Computed values

AlSi2C2N [Cmc2_1] by r²SCAN+rVV10 → shear modulus G 170 GPa, elastic modulus 405 GPa